Simulation summary

HSE06 on r2SCAN geometries gives an O atom (bonded to 2 In and 1 Ga at 1.86 to 2.22 Å) in InGaZnO4 (amorphous, quench rate = 3 K/ps) (no defects, quench #4) (remark: such values missed their lab check; a learned potential made the glass) a ¹⁷O NMR quadrupolar coupling parameter C_Q of 5.68 MHz.